Relaxed structures from a DFT study of a Si vacancy near the interface of Si3N4 on Si(111)

They can include metastable forms and reference structures, such as a clean host or a free molecule. Learned potentials proposed many of the starting structures, and made any amorphous part.

A periodic cell (H25N83Si171), relaxed in r2SCAN:
279
Lattice="11.5491 0 0 0 13.3358 0 -0.9832 0.6514 26.3475" pbc="T T T"
Si 1.597 3.388 0.5
Si 7.408 6.51 0.451
Si 11.123 6.688 0.48
Si 3.601 6.945 0.587
Si 3.481 0.19 0.74
Si 11.202 0.314 0.732
Si 5.259 3.613 0.687
Si 1.771 10.193 0.669
Si 5.674 10.216 0.719
Si 9.306 10.244 0.928
Si 9.335 3.383 0.985
Si 7.464 0.193 1.144
Si 1.628 5.696 1.187
Si 11.303 9.008 1.279
Si 7.459 8.862 1.394
Si 5.425 5.768 1.533
Si 3.67 9.123 1.483
Si 1.563 12.411 1.494
Si 3.476 2.385 1.56
Si 7.244 2.49 1.604
Si 9.303 5.663 1.593
Si 5.445 12.414 1.555
Si 11.311 2.415 1.724
Si 9.409 12.431 1.804
Si 1.658 5.711 3.678
Si 11.314 9.038 3.729
Si 7.435 9.001 3.801
Si 3.543 2.405 3.913
Si 9.335 5.724 3.943
Si 5.495 5.767 3.9
Si 3.623 9.1 3.85
Si 1.62 12.424 3.876
Si 5.465 12.433 3.902
Si 7.363 2.442 3.951
Si 11.292 2.401 4.037
Si 9.408 12.414 4.086
Si 1.683 7.93 4.546
Si 3.55 4.635 4.645
Si 9.388 7.968 4.621
Si 7.404 11.27 4.614
Si 5.462 1.307 4.732
Si 7.394 4.645 4.738
Si 11.308 4.648 4.675
Si 5.508 7.979 4.688
Si 11.317 11.237 4.696
Si 3.555 11.322 4.675
Si 1.658 1.281 4.767
Si 9.311 1.329 4.756
Si 1.69 7.942 6.939
Si 3.575 4.618 7.039
Si 5.5 7.991 7.041
Si 9.377 7.967 6.984
Si -0.247 11.301 7.039
Si 7.398 11.305 6.993
Si 3.575 11.368 7.042
Si 1.665 1.306 7.12
Si 5.482 1.318 7.089
Si 9.318 1.312 7.107
Si -0.256 4.628 7.052
Si 7.408 4.639 7.089
Si 1.68 10.178 7.734
Si 9.34 10.198 7.727
Si 3.593 6.832 7.811
Si -0.237 6.855 7.766
Si 7.431 6.88 7.785
Si 5.478 10.224 7.821
Si -0.283 0.209 7.861
Si 1.656 3.53 7.904
Si 5.497 3.524 7.916
Si 9.338 3.529 7.875
Si 7.384 13.52 7.881
Si 3.583 0.243 7.957
Si -0.229 6.861 10.113
Si 7.431 6.891 10.125
Si 1.685 10.222 10.054
Si 9.337 10.213 10.055
Si 9.313 3.507 10.249
Si 3.629 6.802 10.181
Si 5.469 10.243 10.184
Si -0.273 13.58 10.235
Si 3.582 0.365 10.346
Si 5.47 3.521 10.316
Si 1.64 3.555 10.295
Si 7.372 13.516 10.276
Si -0.259 9.112 10.729
Si 3.547 9.045 10.837
Si 9.356 5.777 10.857
Si 7.425 9.114 10.861
Si 1.687 12.436 10.9
Si 9.347 12.398 10.895
Si 1.672 5.786 11.027
Si -0.314 2.479 11.126
Si 5.594 5.761 11.062
Si 5.414 12.435 11.113
Si 7.405 2.384 11.162
Si 3.513 2.614 11.383
Si -0.249 8.983 13.015
Si 9.382 5.812 13.174
Si 3.48 9.037 13.151
Si 7.358 9.089 13.186
Si 9.349 12.275 13.217
Si 1.596 12.439 13.227
Si 1.878 5.606 13.411
Si -0.289 2.528 13.55
Si 3.817 3.995 13.47
Si 5.603 5.637 13.484
Si 5.284 12.458 13.522
Si 7.502 2.29 13.634
Si 1.76 1.39 13.847
Si 9.354 8.043 13.881
Si -0.213 11.164 13.884
Si 5.408 8.017 13.994
Si 7.337 11.304 14.018
Si 1.592 7.94 14.083
Si -0.225 4.993 14.171
Si 3.35 11.132 14.16
Si 9.57 1.002 14.283
Si 7.684 4.623 14.289
Si 5.34 1.376 14.47
N 4.213 2.786 14.704
H 7.523 11.098 15.49
N 2.026 1.481 15.612
N 9.702 8.196 15.602
N 5.357 8.612 15.628
N 0.15 11.147 15.627
H 7.188 2.083 15.814
N -0.496 5.84 15.808
N 1.079 8.373 15.803
N 3.01 10.439 15.815
N 9.898 13.548 15.866
N 8.164 4.76 15.997
H 9.408 9.092 15.983
Si 3.535 2.026 16.121
H 1.485 0.899 16.247
N 4.845 0.871 16.16
H 6.085 8.23 16.229
Si -0.397 7.581 16.301
Si 1.351 10.058 16.312
H -0.287 3.084 16.609
Si 9.78 4.977 16.621
Si 4.313 9.553 16.61
Si -0.531 12.354 16.64
N 7.071 2.26 16.812
N 10.332 3.362 16.893
Si 7.194 3.933 17.218
Si 8.848 13.305 17.213
N 7.14 12.976 17.305
Si 6.005 1.045 17.398
N 5.758 4.772 17.407
H 3.193 7.66 17.504
H 8.187 7.829 17.53
N 3.445 2.913 17.637
Si 4.218 4.444 17.627
H 2.061 5.338 17.565
H 3.542 12.427 17.566
N 5.249 10.544 17.663
N 9.743 11.871 17.689
N 0.699 13.037 17.698
N 3.658 8.512 17.799
N 2.943 5.523 18.029
N 10.857 8.13 18.048
N 1.018 10.366 18.021
Si 6.647 11.471 18.027
N 9.607 5.781 18.142
H 0.322 0.514 18.182
Si 9.695 2.693 18.316
N 9.409 1.024 18.441
Si 9.29 7.407 18.382
N 7.88 10.336 18.531
N 3.242 12.146 18.497
N 8.201 3.595 18.631
Si 1.577 11.905 18.684
H 10.164 5.377 18.888
N 5.112 1.399 18.999
Si 0.096 9.318 19.035
Si 9.271 11.191 19.148
H 0.199 3.439 19.246
Si 4.473 11.14 19.155
Si 3.75 2.499 19.326
Si 4.44 8.376 19.3
N 6.131 8.102 19.365
H 7.333 1.053 19.526
N -0.588 2.858 19.501
N 5.901 12.057 19.457
Si 7.358 9.235 19.675
Si 3.018 5.598 19.755
Si 8.692 0.647 19.94
H 1.77 1.386 19.901
N 8.485 7.751 19.986
N 10.356 10.129 20.017
N 4.083 4.154 20.105
N 3.696 7.115 20.142
Si 7.812 4.169 20.159
N 6.609 5.401 20.247
Si 5.567 13.557 20.166
N 4.135 9.81 20.263
N 8.602 12.311 20.314
N 2.423 2.01 20.373
N 1.185 8.991 20.364
N 1.505 11.953 20.421
Si 6.836 7.001 20.458
N 1.509 6.105 20.552
Si 2.202 7.695 20.849
H 9.091 7.853 20.807
N 9.293 4.514 20.938
Si 10.363 3.123 21.067
N 9.147 1.793 21.162
N 6.771 3.226 21.198
Si 5.511 4.396 21.173
N 7.202 9.921 21.211
N 4.369 12.907 21.249
Si 1.352 10.487 21.372
N 6.544 0.648 21.552
Si 2.758 12.501 21.596
Si 7.748 11.531 21.713
N 0.399 3.892 21.814
Si 10.216 10.079 21.791
Si 0.677 5.565 21.943
Si 7.587 1.944 21.962
Si 3.771 9.66 22.033
Si 2.015 2.023 22.14
N 6.519 7.344 22.127
N 2.732 10.94 22.339
N 2.743 8.263 22.384
Si 9.413 5.038 22.524
Si 6.597 8.966 22.543
N 0.148 10.431 22.524
N -0.833 6.18 22.552
N 9.122 11.148 22.602
Si 5.478 13.12 22.56
N 2.397 13.728 22.668
N 5.157 4.982 22.81
N 9.61 8.677 22.761
N 6.538 11.891 23.008
H 2.635 5.521 23.11
N 5.08 9.556 23.063
N 0.559 1.898 23.18
N 3.288 2.729 23.189
N 8.039 5.501 23.314
N 1.711 5.908 23.299
N 9.936 3.58 23.355
Si 6.438 6.104 23.373
Si 0.089 3.507 23.508
N 7.78 1.9 23.657
Si 10.485 7.468 23.669
Si 1.985 7.567 23.793
Si 8.905 9.906 23.796
Si 3.256 1.096 23.961
Si 4.355 3.867 23.967
N 4.92 13.919 23.969
N 0.427 8.21 24.139
N 7.285 9.521 24.079
Si 5.948 10.654 24.076
Si 0.194 9.95 24.188
Si 6.316 1.528 24.542
Si 9.101 2.655 24.57
N 5.564 2.992 24.83
Si 0.556 1.68 24.887
N 10.171 10.16 24.907
Si 8.333 5.702 25.004
H 3.915 7.998 24.995
H 2.041 11.177 24.991
N 6.704 6.442 25.139
N 9.665 6.873 25.134
N 0.612 3.471 25.165
H 6.237 3.666 25.195
N 2.964 7.698 25.19
H 4.925 12.255 25.213
N 2.148 0.982 25.338
N 10.32 1.456 25.339
H 3.317 5.562 25.308
N 1.13 10.84 25.276
H 10.123 11.083 25.321
N 3.854 4.705 25.364
N 5.05 11.255 25.375
N 8.538 4.03 25.576
H 7.628 13.331 25.591
N 7.016 0.76 25.847
H 8.136 11.28 25.835

A periodic cell (H25N83Si171, charge -4), relaxed in r2SCAN:
279
Lattice="11.5491 0 0 0 13.3358 0 -0.9832 0.6514 26.3475" pbc="T T T"
Si 7.397 6.523 0.449
Si 1.595 3.401 0.505
Si 11.126 6.709 0.479
Si 3.591 6.939 0.572
Si 5.263 3.616 0.723
Si 1.775 10.2 0.679
Si 5.678 10.206 0.725
Si 3.496 0.206 0.795
Si 11.224 0.336 0.757
Si 9.326 3.384 1.012
Si 9.317 10.259 0.959
Si 7.485 0.196 1.171
Si 1.626 5.703 1.183
Si 11.315 9.013 1.298
Si 7.473 8.862 1.396
Si 5.426 5.782 1.531
Si 3.676 9.12 1.472
Si 1.579 12.417 1.514
Si 3.474 2.403 1.586
Si 7.249 2.488 1.623
Si 9.299 5.674 1.571
Si 5.467 12.41 1.556
Si 11.319 2.433 1.735
Si 9.442 12.448 1.819
Si 1.663 5.718 3.674
Si 11.318 9.049 3.738
Si 7.437 9.011 3.799
Si 3.626 9.104 3.843
Si 3.549 2.424 3.93
Si 9.35 5.741 3.921
Si 5.502 5.785 3.897
Si 1.625 12.435 3.889
Si 5.476 12.437 3.9
Si 11.303 2.42 4.047
Si 7.374 2.453 3.96
Si 9.415 12.425 4.101
Si 1.691 7.932 4.538
Si 3.567 4.656 4.638
Si 9.396 7.982 4.609
Si 7.418 11.271 4.602
Si 5.478 1.311 4.717
Si 7.416 4.659 4.712
Si 11.318 4.663 4.663
Si 5.517 7.989 4.679
Si 11.329 11.243 4.694
Si 3.569 11.323 4.654
Si 1.672 1.293 4.767
Si 9.329 1.341 4.753
Si 1.695 7.95 6.934
Si 3.593 4.638 7.028
Si -0.239 4.653 7.038
Si 5.504 7.998 7.034
Si 9.373 7.981 6.974
Si -0.234 11.315 7.035
Si 7.412 11.319 6.979
Si 3.59 11.372 7.019
Si 1.686 1.331 7.12
Si 5.509 1.333 7.07
Si 9.342 1.331 7.104
Si 7.439 4.658 7.063
Si 1.697 10.189 7.72
Si 9.35 10.211 7.713
Si 3.599 6.842 7.813
Si -0.24 6.877 7.757
Si 7.434 6.887 7.787
Si 5.496 10.233 7.803
Si -0.256 0.222 7.851
Si 3.616 0.248 7.92
Si 7.41 0.196 7.868
Si 5.531 3.546 7.876
Si 9.367 3.548 7.872
Si 1.673 3.559 7.899
Si 1.702 10.238 10.043
Si 9.345 10.228 10.042
Si -0.227 6.873 10.102
Si 7.411 6.881 10.135
Si -0.238 0.269 10.226
Si 3.614 6.801 10.185
Si 5.485 10.248 10.166
Si 3.637 0.366 10.301
Si 9.364 3.523 10.254
Si 1.7 3.596 10.292
Si 5.557 3.551 10.265
Si 7.405 13.535 10.265
Si -0.25 9.133 10.71
Si 3.56 9.052 10.825
Si 7.435 9.112 10.847
Si 9.355 5.796 10.867
Si 9.381 12.415 10.884
Si 1.729 12.465 10.879
Si -0.244 2.497 11.13
Si 1.651 5.825 11.077
Si 5.566 5.753 11.106
Si 5.457 12.434 11.111
Si 7.456 2.398 11.171
Si 3.64 2.616 11.242
Si -0.274 9.135 12.998
Si 3.445 9.036 13.137
Si 9.335 5.846 13.19
Si 7.318 9.053 13.171
Si 9.373 12.344 13.209
Si 1.714 12.577 13.205
Si 1.879 5.714 13.45
Si 5.439 5.451 13.516
Si 5.368 12.414 13.535
Si -0.256 2.602 13.559
Si 7.518 2.307 13.657
Si 3.783 3.196 13.8
Si 9.346 8.099 13.855
Si -0.157 11.318 13.86
Si 1.818 1.552 14.018
Si 5.347 7.929 13.972
Si 1.493 7.998 14.019
Si 7.396 11.261 14.001
Si -0.237 5.103 14.128
Si 3.385 11.141 14.138
Si 9.579 1.074 14.275
Si 7.611 4.665 14.294
Si 5.282 1.333 14.352
N 3.546 3.563 15.548
H 7.584 11.066 15.476
N 9.671 8.253 15.585
N 5.35 8.621 15.585
N 0.165 11.221 15.615
N 1.924 1.306 15.752
H 7.134 2.047 15.784
N -0.559 5.883 15.801
N 1.032 8.417 15.779
N 3.006 10.451 15.8
N 9.875 13.577 15.858
N 8.074 4.8 16.02
H 9.401 9.161 15.953
N 4.79 1.079 16.127
H 6.106 8.274 16.171
H 1.515 0.536 16.269
Si -0.432 7.612 16.278
Si 1.334 10.085 16.29
Si 3.32 2.035 16.353
H -0.338 3.125 16.579
Si 9.709 5 16.589
Si 4.304 9.546 16.58
Si -0.572 12.382 16.648
N 7.182 2.186 16.797
N 10.264 3.378 16.831
Si 3.993 4.252 17.099
Si 7.093 3.893 17.21
Si 8.788 13.346 17.185
N 7.08 12.973 17.291
Si 5.967 1.094 17.378
N 5.585 4.508 17.423
H 1.995 5.433 17.549
H 3.24 7.611 17.456
H 8.175 7.821 17.528
N 5.237 10.532 17.649
H 3.52 12.392 17.561
N 9.684 11.883 17.656
N 3.659 8.487 17.76
N 0.65 13.007 17.751
N 3.217 2.789 17.882
N 2.94 5.432 17.92
N 10.834 8.136 18.041
N 1.003 10.367 18.011
Si 6.628 11.469 18.023
N 9.578 5.774 18.14
H 0.402 0.569 18.154
Si 9.636 2.705 18.259
N 9.402 1.026 18.43
Si 9.279 7.399 18.379
N 7.866 10.33 18.527
N 3.229 12.122 18.497
N 8.153 3.585 18.623
Si 1.562 11.898 18.705
H 10.192 5.381 18.844
N 5.145 1.401 19.029
Si 0.09 9.312 19.023
H 0.142 3.518 19.135
Si 4.463 11.112 19.143
Si 9.258 11.195 19.125
Si 4.441 8.342 19.26
Si 3.764 2.517 19.432
N -0.609 2.899 19.415
N 6.135 8.088 19.356
H 7.343 1.053 19.544
N 5.887 12.027 19.472
Si 3.078 5.52 19.639
Si 7.356 9.225 19.671
Si 8.703 0.65 19.931
H 1.625 1.752 19.919
N 8.481 7.746 19.985
N 10.356 10.141 20.002
N 3.699 7.069 20.072
N 4.06 4.128 20.232
Si 7.779 4.154 20.153
N 4.133 9.772 20.238
Si 5.585 13.545 20.17
N 6.589 5.389 20.261
N 1.184 8.96 20.347
N 8.603 12.309 20.302
N 1.523 11.929 20.442
N 2.442 1.934 20.498
N 1.519 6.059 20.481
Si 6.832 6.984 20.455
Si 2.211 7.634 20.789
H 9.09 7.847 20.805
N 9.261 4.504 20.94
Si 10.366 3.15 20.989
N 9.175 1.797 21.151
N 6.765 3.215 21.224
Si 5.491 4.388 21.203
N 7.208 9.912 21.206
N 4.379 12.93 21.275
Si 1.369 10.45 21.364
N 6.583 0.62 21.565
Si 2.777 12.475 21.625
Si 7.743 11.532 21.703
N 0.32 3.89 21.775
Si 10.22 10.089 21.778
Si 0.662 5.548 21.871
Si 7.612 1.941 21.969
Si 3.782 9.605 22.009
N 6.533 7.33 22.126
Si 2.077 1.921 22.21
N 2.761 8.202 22.335
N 2.754 10.888 22.329
Si 9.418 5.021 22.532
N -0.839 6.188 22.512
Si 6.613 8.95 22.538
N 0.157 10.426 22.512
N 9.123 11.154 22.592
Si 5.498 13.119 22.578
N 9.615 8.685 22.741
N 5.176 4.973 22.849
N 2.429 13.637 22.782
H 2.621 5.478 23.044
N 5.087 9.523 23.049
N 6.533 11.864 23.005
N 0.606 1.903 23.195
N 3.338 2.667 23.237
N 1.699 5.867 23.242
N 8.055 5.502 23.337
N 9.947 3.602 23.411
Si 6.453 6.095 23.388
Si 0.096 3.508 23.487
Si 10.49 7.465 23.642
N 7.817 1.885 23.666
Si 1.989 7.526 23.752
Si 8.911 9.906 23.785
Si 3.3 1.056 24.041
Si 4.386 3.84 23.997
N 4.969 13.898 24.009
N 0.443 8.198 24.097
N 7.294 9.512 24.07
Si 5.942 10.627 24.07
Si 0.204 9.937 24.179
Si 6.361 1.52 24.566
Si 9.12 2.665 24.604
Si 0.588 1.706 24.914
N 5.609 2.983 24.851
N 10.179 10.141 24.888
Si 8.346 5.715 25.038
H 3.922 7.892 24.976
H 2.045 11.158 24.998
N 6.706 6.458 25.139
N 9.684 6.892 25.119
N 0.632 3.489 25.159
H 6.281 3.656 25.219
N 2.951 7.66 25.162
H 4.972 12.239 25.224
H 3.287 5.505 25.318
N 1.127 10.834 25.275
N 2.168 0.995 25.392
N 10.35 1.466 25.358
N 3.86 4.673 25.386
H 10.129 11.035 25.361
N 5.043 11.23 25.366
N 8.527 4.029 25.602
H 7.68 13.336 25.631
N 7.055 0.759 25.873
H 8.149 11.281 25.856

A periodic cell (H25N83Si171, charge -3, net moment 1 μB), relaxed in r2SCAN:
279
Lattice="11.5491 0 0 0 13.3358 0 -0.9832 0.6514 26.3475" pbc="T T T"
Si 7.413 6.514 0.446
Si 1.605 3.398 0.497
Si 11.133 6.696 0.468
Si 3.603 6.936 0.562
Si 5.269 3.61 0.712
Si 1.779 10.193 0.668
Si 5.682 10.209 0.718
Si 3.497 0.2 0.789
Si 11.229 0.328 0.75
Si 9.32 10.253 0.945
Si 9.335 3.388 1.008
Si 7.493 0.196 1.161
Si 1.635 5.701 1.182
Si 11.316 9.008 1.287
Si 7.473 8.862 1.393
Si 5.434 5.776 1.526
Si 3.681 9.116 1.468
Si 1.58 12.41 1.511
Si 3.479 2.399 1.583
Si 7.255 2.487 1.62
Si 9.311 5.673 1.584
Si 5.471 12.412 1.552
Si 11.325 2.429 1.731
Si 9.441 12.439 1.816
Si 1.667 5.721 3.675
Si 11.32 9.048 3.734
Si 7.44 9.011 3.798
Si 3.628 9.102 3.839
Si 3.551 2.422 3.929
Si 9.351 5.742 3.931
Si 5.505 5.782 3.894
Si 1.628 12.432 3.888
Si 5.48 12.44 3.897
Si 11.306 2.418 4.044
Si 7.377 2.452 3.959
Si 9.42 12.424 4.097
Si 1.691 7.936 4.543
Si 3.566 4.654 4.642
Si 9.394 7.983 4.617
Si 7.418 11.275 4.607
Si 5.478 1.314 4.723
Si 7.415 4.659 4.721
Si 11.319 4.663 4.67
Si 5.517 7.988 4.682
Si 11.329 11.243 4.699
Si 3.571 11.324 4.657
Si 1.672 1.292 4.772
Si 9.329 1.34 4.758
Si 1.692 7.954 6.94
Si 3.588 4.641 7.033
Si -0.242 4.654 7.044
Si 5.502 8 7.037
Si 9.371 7.984 6.981
Si -0.236 11.316 7.04
Si 7.409 11.321 6.984
Si 3.589 11.374 7.022
Si 1.683 1.332 7.125
Si 5.505 1.334 7.076
Si 9.339 1.331 7.108
Si 7.436 4.659 7.07
Si 1.694 10.193 7.729
Si 9.346 10.215 7.721
Si 3.595 6.847 7.821
Si -0.244 6.88 7.764
Si 7.43 6.89 7.795
Si 5.492 10.234 7.811
Si -0.26 0.225 7.859
Si 3.61 0.248 7.927
Si 7.405 0.199 7.876
Si 5.525 3.549 7.885
Si 9.362 3.549 7.88
Si 1.668 3.561 7.909
Si 9.339 10.232 10.049
Si -0.232 6.877 10.109
Si 7.404 6.885 10.142
Si 1.697 10.242 10.051
Si -0.244 0.272 10.233
Si 3.607 6.806 10.193
Si 5.479 10.251 10.173
Si 3.63 0.367 10.308
Si 9.358 3.527 10.261
Si 1.694 3.599 10.301
Si 5.548 3.554 10.273
Si 7.4 13.538 10.274
Si -0.257 9.138 10.715
Si 3.555 9.057 10.832
Si 9.349 5.8 10.872
Si 7.428 9.116 10.855
Si 9.374 12.418 10.892
Si 1.722 12.468 10.886
Si -0.251 2.501 11.137
Si 1.645 5.828 11.083
Si 5.558 5.758 11.111
Si 5.451 12.437 11.118
Si 7.448 2.401 11.178
Si 3.633 2.617 11.25
Si -0.281 9.14 13.002
Si 3.439 9.041 13.143
Si 9.329 5.85 13.193
Si 7.31 9.055 13.178
Si 9.367 12.347 13.216
Si 1.709 12.582 13.211
Si 5.432 5.452 13.52
Si 1.873 5.723 13.454
Si 5.363 12.416 13.541
Si -0.262 2.608 13.565
Si 7.513 2.31 13.662
Si 3.783 3.194 13.806
Si 9.34 8.103 13.86
Si -0.161 11.322 13.864
Si 1.813 1.557 14.022
Si 5.339 7.93 13.976
Si 1.487 8.004 14.022
Si 7.389 11.263 14.006
Si -0.242 5.107 14.129
Si 3.381 11.145 14.144
Si 9.576 1.077 14.28
Si 7.606 4.667 14.297
Si 5.279 1.335 14.356
N 3.544 3.564 15.548
H 7.577 11.066 15.481
N 9.668 8.256 15.587
N 5.345 8.62 15.588
N 0.163 11.224 15.615
N 1.92 1.309 15.754
H 7.129 2.045 15.783
N -0.563 5.886 15.798
N 1.028 8.42 15.778
N 3.003 10.453 15.801
N 9.873 13.577 15.857
N 8.07 4.801 16.019
H 9.395 9.162 15.959
N 4.787 1.08 16.127
H 6.1 8.269 16.174
H 1.507 0.544 16.274
Si -0.435 7.614 16.28
Si 1.332 10.087 16.292
Si 3.318 2.035 16.356
H -0.337 3.13 16.578
Si 9.706 5 16.587
Si 4.301 9.547 16.583
Si -0.573 12.384 16.65
N 7.18 2.186 16.795
N 10.26 3.376 16.819
Si 3.992 4.254 17.1
Si 7.09 3.893 17.208
Si 8.785 13.343 17.184
N 7.077 12.973 17.291
Si 5.966 1.093 17.379
N 5.584 4.51 17.422
H 3.238 7.611 17.458
H 8.173 7.817 17.527
H 1.994 5.433 17.55
H 3.52 12.395 17.564
N 5.236 10.532 17.65
N 9.682 11.882 17.654
N 3.655 8.488 17.762
N 0.648 13.01 17.753
N 3.217 2.791 17.883
N 2.94 5.434 17.919
N 10.833 8.135 18.04
N 1.002 10.369 18.012
Si 6.627 11.468 18.024
N 9.579 5.773 18.138
H 0.396 0.569 18.16
Si 9.635 2.703 18.248
N 9.401 1.025 18.426
Si 9.278 7.397 18.378
N 7.865 10.33 18.527
N 3.229 12.123 18.499
N 8.153 3.584 18.617
Si 1.562 11.899 18.706
H 10.203 5.384 18.836
N 5.146 1.401 19.029
Si 0.09 9.31 19.023
H 0.146 3.515 19.115
Si 4.462 11.113 19.145
Si 9.258 11.193 19.125
Si 4.441 8.342 19.259
Si 3.766 2.515 19.431
N -0.604 2.897 19.398
N 6.135 8.089 19.355
H 7.346 1.053 19.547
N 5.888 12.026 19.474
Si 3.081 5.52 19.636
Si 7.356 9.224 19.67
Si 8.707 0.649 19.929
H 1.627 1.754 19.918
N 8.481 7.745 19.984
N 10.356 10.138 20.002
Si 7.782 4.154 20.147
N 3.702 7.068 20.072
N 4.061 4.127 20.231
N 4.133 9.771 20.24
Si 5.586 13.544 20.17
N 6.592 5.389 20.259
N 1.185 8.959 20.346
N 8.606 12.307 20.303
N 1.524 11.928 20.444
N 2.445 1.931 20.497
N 1.521 6.059 20.476
Si 6.832 6.984 20.452
Si 2.212 7.633 20.786
H 9.09 7.844 20.803
N 9.266 4.499 20.931
Si 10.372 3.147 20.97
N 9.183 1.797 21.148
N 6.769 3.215 21.22
Si 5.493 4.385 21.197
N 7.211 9.911 21.207
N 4.381 12.93 21.278
Si 1.371 10.448 21.363
N 6.586 0.622 21.567
Si 2.779 12.473 21.625
Si 7.747 11.53 21.702
N 0.319 3.887 21.767
Si 10.221 10.086 21.775
Si 0.663 5.545 21.862
Si 7.617 1.942 21.962
Si 3.783 9.604 22.009
N 6.532 7.329 22.125
Si 2.082 1.917 22.207
N 2.76 8.199 22.335
N 2.754 10.886 22.332
Si 9.424 5.017 22.52
N -0.837 6.187 22.503
Si 6.614 8.949 22.536
N 0.158 10.419 22.511
N 9.126 11.15 22.593
Si 5.502 13.118 22.578
N 9.615 8.68 22.743
N 5.179 4.969 22.847
N 2.431 13.634 22.783
H 2.619 5.47 23.04
N 6.538 11.864 23.006
N 5.088 9.521 23.051
N 0.61 1.905 23.193
N 3.342 2.664 23.238
N 1.697 5.859 23.239
N 8.056 5.495 23.322
N 9.955 3.612 23.418
Si 6.455 6.092 23.378
Si 0.102 3.511 23.481
Si 10.492 7.458 23.636
N 7.821 1.892 23.662
Si 1.988 7.519 23.746
Si 8.912 9.902 23.783
Si 3.305 1.053 24.037
Si 4.39 3.838 23.992
N 4.975 13.895 24.014
N 0.442 8.19 24.103
N 7.295 9.508 24.072
Si 5.946 10.626 24.067
Si 0.205 9.93 24.174
Si 6.367 1.523 24.56
Si 9.125 2.667 24.596
Si 0.594 1.708 24.908
N 5.611 2.983 24.856
N 10.182 10.139 24.891
Si 8.351 5.703 25.012
H 3.923 7.901 24.961
H 2.046 11.156 24.985
N 6.719 6.448 25.138
N 9.686 6.876 25.117
N 0.64 3.489 25.157
H 6.285 3.658 25.213
N 2.957 7.652 25.155
H 4.966 12.239 25.213
H 3.303 5.513 25.312
N 1.133 10.825 25.269
H 10.136 11.046 25.338
N 2.171 0.993 25.391
N 10.355 1.469 25.358
N 3.864 4.673 25.382
N 5.051 11.232 25.365
N 8.53 4.031 25.601
H 7.687 13.34 25.621
H 8.152 11.282 25.846
N 7.073 0.769 25.869
